Computed values

Crystal, Space group, Case, Functional, Remark, Result
monoclinic hafnia, "P2₁/c, No. 14", "Liᵢ–Mg_Hf center, 0 charge state, S = 1/2, symmetry close to C1", HSE06, this charge is never the stable one, net spin magnetization summed over all Hf sites -0.03 electrons; net spin magnetization summed over all Li sites 0.00 electrons; net spin magnetization summed over all Mg sites 0.00 electrons; net spin magnetization summed over all O sites 1.03 electrons
hafnon (hafnium orthosilicate), -, "V_O–Ti_Hf center, charge state +1, total spin 1/2, point group approx. Cs", r²SCAN on HSE06 geometries, -, net spin magnetization summed over all Hf sites 0.02 electrons; net spin magnetization summed over all O sites 0.07 electrons; net spin magnetization summed over all Si sites 0.01 electrons; net spin magnetization summed over all Ti sites 0.90 electrons
ordered Hf₀.₅Zr₀.₅O₂, "Pc, No. 7", "W_Hf, polar o-phase, (001) planes stacked Hf/Zr/Hf/Zr, q = -1, spin state S = 3/2, local symmetry ~C1", r²SCAN on HSE06 geometries, -, net spin magnetization summed over all Hf sites 0.05 electrons; net spin magnetization summed over all O sites 0.64 electrons; net spin magnetization summed over all W sites 2.13 electrons; net spin magnetization summed over all Zr sites 0.19 electrons